Computed values

C6H2B2Cl2O4 [P-1, No. 2], at p = 6 GPa
functional: r2SCAN+D3(BJ)
remark: doubtful
hole eff. mass (directional harmonic avg.): 1.144 mₑ

NbSe2 [P63/mmc, No. 194], (0001) plane strained biaxially by -2%
functional: rev-vdW-DF2
computed energy gap: 0.00 eV
measured: unstrained NbSe2 (trigonal prismatic polymorph): band gap = 0 eV (a metal, no gap)